Calculated properties

DFT (r2SCAN) run on monoclinic Ca2SiF8 (space group C2/m, monoclinic), T = 300 K finished: four-phonon share of heat-carrying phonon scattering in per cent = 13